Computed values

| Compound | Case | Method | Remark | net charge on the attacked Ta by Bader partitioning [e] | Partial charge (Bader) on the leaving N [e] | net Bader charge on the reacting molecule's O [e] | Transferred-H Bader charge [e] |
|---|---|---|---|---|---|---|---|
| vitreous Ta3N5 | reaction Ta-N + CH3OH → Ta-OCH3 + H-N of one molecule with one Ta-N bond, at one 2.11 Å bond picked for a low transition state, with the attacked Ta bonded to 6 N, and the leaving N to 4 Ta at angles of 95°, 119° and 148° to the bond, in the product | r²SCAN+rVV10 | a learned potential made the glass; other bonds change too; the attacked bond doesn't fully break | 2.66 | -1.50 | -1.20 | 0.45 |